First-principles data

* CsRbAgSb (Ama2), +3% biaxial strain in the (001) plane: LDA computed lowest direct bandgap 0.872 eV
* Hf3Co3Ni3In2Ga (Imm2, No. 44): PBEsol magnetization M 0.04 μB per atom
* La4Pb3SiO4 (I4mm): r²SCAN bulk modulus 64 GPa
* TiIr5P (P4/mmm): mBEEF density of electronic states g(E) within roughly 0.2 eV on either side of the Fermi level 0.482 states/eV per atom